With r2SCAN, we obtain for Y$_{16}$TiMo$_{15}$O$_{48}$ (P$\bar{1}$) a V/N of 12.1 Å³/atom.